{"formula": "ordered Sn0.75Ge0.25O2", "sg": "I-42m, No. 121", "case": "on the lattice of Zr3GeO8", "xc": "PBE", "remark": "doubtful: the result may have an error that comes from the set-up or the analysis", "mean distance from the Sn site to its first shell of neighbours [Å]": 2.133}